RPBE//rev-vdW-DF2 run on reaction Mo(PhEt)2* → Mo(PhEt)* + PhEt* on Mo(110) precovered with 4.6 NH per nm², 1.75 nm² cell, PhEt: ethylbenzene (remark: the path may rise further; any barrier to entering the layer is left out; only an estimate, as no saddle converged) finished: energy of the activated complex relative to the reactant in the gas phase = 2.48 eV
rev-vdW-DF2 run on dissociation of adsorbed (CH₃)₃CNH₂ into CH₃C(CH₂)(CH₃)NH₂* and H* on Ru(0001) bearing 1.3 hexafluoroacetylacetonate per nm², 1.59 nm² cell, hfac: hexafluoroacetylacetonate (remark: this method missed its lab check on clean surfaces' barriers; any barrier to entering the layer is left out) finished: energy of the activated complex relative to the reactant in the gas phase = -1.56 eV
r²SCAN+rVV10//rev-vdW-DF2 run on Rh(acac)(CO)₂(ads) → Rh(CO)₂(ads) + acac(ads) on Rh(111) at a precoverage of 11.4 Al nm⁻², 1.57 nm² cell, acac: acetylacetonate (remark: the same calculation in rev-vdW-DF2 missed its lab check on clean surfaces' barriers; the layer has a lower arrangement that the search missed; the barrier may be far too high, as the path may not begin at the reactant's lowest pose; the surface itself rearranges; the layer rearranges into a higher form than its reference, and a lower one may exist; the search may have missed a lower arrangement of the layer; the slab's lower magnetic state isn't used) finished: energy of the activated complex relative to the reactant in the gas phase = -4.17 eV